Computed values

When ordered Rb0.5Na0.5I (R-3m) is calculated with a fit to the RPA's screening (on r2SCAN's bands), the inverse screening radius is 1.12 Å⁻¹.

When HfMo2B3 (Cmcm) is calculated with r2SCAN, the calculated electronic band gap is 0.00 eV.

We ran r2SCAN+rVV10 on TlNbOCl4 (C2) and found that its D_calc is 4.53 g/cm3, its energy relative to competing phases is -9 meV atom⁻¹ and its E_coh is 4.26 eV/atom.

We ran r2SCAN on Sm3Er3Tl2 (Im-3m) and found that its cell volume per atom is 28.7 Å3/atom.